Computed values

Compound & Method & Remark & φBn [eV] & φBp [eV] \\
\hline
PdGa₅/gallium antimonide (001) stack & r2SCAN with HSE06 band edges & this method failed its lab check & 0.47 & 0.07 \\
tantalum disilicide (101̄0)/trigonal silicon nitride (101̄0) stack & r2SCAN+rVV10 with HSE06 band edges & this method failed a lab check: a barrier's change between two metals on one substrate & 3.48 & 2.66 \\
VNi₂/4H-SiC(0001̄) stack & r2SCAN with HSE06 band edges & this method failed its lab check & 1.02 & 2.12 \\
I4/mmm TiH2(101) on Fm-3m BaO(100) & r2SCAN+rVV10 with HSE06 band edges & this method failed a lab check: a barrier's change between two metals on one substrate & 0.14 & 3.08 \\